At the r2SCAN level, neutral Pt on the Si site in Zr₂PtSi₂ in Immm, #71 (supercell of 35 atoms) shows a DOS within ~0.4 eV of E_F of 0.513 states/eV per atom.